Simulation summary

With WC, we obtain for a two-dimensional (2D) nanosheet of Bi₂SeTe₂ (+2% biaxial strain in its plane) (remark: doubtful) an ionization energy of 6.26 eV. Calculations on a sheet of HfZrSn2S8 (on the lattice of HfZrSn2Se8) with LDA yield an ionization energy of 6.89 eV. With HSE06@PBE, we obtain for a sheet of Hf2ZrS3Se3 (+0.5% uniaxial strain along a shortest lattice vector) an ionization energy of 6.24 eV. With PBE, we obtain for a two-dimensional (2D) nanosheet of GeSb₂Te₄ (-1% biaxial strain in its plane) (remark: doubtful) an ionization energy of 4.48 eV. With PBEsol, we obtain for a sheet of SnGeBi4Te8 an ionization energy of 4.95 eV. With PBE, we obtain for a sheet of BiSbS3 (+1.6% biaxial strain in its plane) an ionization energy of 6.28 eV. With r2SCAN, we obtain for a sheet of WMoTe4 (+2% biaxial strain in its plane) an ionization energy of 4.99 eV. Calculations on a two-dimensional (2D) nanosheet of Ge₂S₃Se₅Sn₂ (+1.2% biaxial strain in its plane) with PBE (remark: doubtful) yield an ionization energy of 5.97 eV. With rVV10, we obtain for a two-dimensional (2D) nanosheet of OZn an ionization energy of 4.74 eV. With PBE, we obtain for a two-dimensional (2D) nanosheet of STeW (remark: doubtful) an ionization energy of 4.29 eV. With r2SCAN, we obtain for a two-dimensional (2D) nanosheet of HfSSe (remark: doubtful) an ionization energy of 5.98 eV. With LDA, we obtain for a sheet of BiSbSeTe2 (remark: doubtful) an ionization energy of 5.74 eV. With RPBE, we obtain for a two-dimensional (2D) nanosheet of GaI₄Na (on the lattice of NaAlI4) an ionization energy of 6.09 eV. Calculations on a two-dimensional (2D) nanosheet of In₄SSe₃ (+0.8% biaxial strain in its plane) with HSE06@PBE (remark: doubtful) yield an ionization energy of 6.37 eV. With PBE+D3, we obtain for a two-dimensional (2D) nanosheet of MgO₂Pb (remark: doubtful) an ionization energy of 4.04 eV. Calculations on a two-dimensional (2D) nanosheet of PtS₄Zr with PBEsol yield an ionization energy of 6.09 eV.